compound  case  functional  remark  result
a-SiO₂ surface at a coverage of 4.1 OH/nm²  band of the rock of CH2 bonded to C and Si (the higher in wavenumber of 2 such; one mode per cell) at the reacting site after the step O-H* + Si(nPr)(OMe)3 → O-Si(nPr)(OMe)2* + MeOH, cell area 1.5 nm²  GGA-PBEsol  not checked against measurements; one small patch, and a learned potential made the glass; the product may have lower forms; rough, from few k-points  infrared intensity (per cell, summed over both in-plane directions) 13 km/mol
Si (001) (2×1 phase, H-capped elsewhere)  band of the Si-C stretch of CH bonded to C and Si (mixed with the motion of the slab's own bonds; 2 modes per cell) at the reacting site after the step C2H2(g) → C2H2* (at the two atoms of one dimer (bare Si and bare Si)), cell area 2.4 nm²  GGA-PBEsol  not checked against measurements; the product may have lower forms; rough, from few k-points  infrared intensity (per cell, summed over both in-plane directions) 41 km/mol
bare α-Al₂O₃(0001) slab  band of the antisymmetric Al-O stretch of O bonded to three Al and Hf (mixed with the skeletal bend at Al bonded to six O; one mode per cell) at the reacting site after the step HfCl4 → HfCl3* + Cl*, cell area 1.4 nm²  rev-vdW-DF2  not checked against measurements; the product may have lower forms  infrared intensity (per cell, field normal to the surface) 35 km/mol
β-Si₃N₄(0001) with NH₂ and NH coverages of 6.0 and 6.0 nm⁻²  band of the rock of SiH3 bonded to N (mixed with the skeletal bend at Si bonded to four N; the higher in wavenumber of 2 such; one mode per cell) at the reacting site after the step N-H* + SiH3(NiPr2) → N-SiH3* + HNiPr2, cell area 1.5 nm²  r2SCAN+rVV10  not checked against measurements; the product may have lower forms  infrared intensity (per cell, field normal to the surface) 13 km/mol
hydroxylated (1̄11) surface of monoclinic HfO₂ with 2.3 terminal OH/nm² and 2.3 bridging OH/nm²  band of the bend of OH bonded to two Hf (the highest in wavenumber of 4 such; one mode per cell) at the reacting site after the step O-H* + Hf(OMe)4 → O-Hf(OMe)3* + MeOH, cell area 1.3 nm²  r2SCAN+rVV10  not checked against measurements; the product may have lower forms  infrared intensity (per cell, field normal to the surface) 1.4 km/mol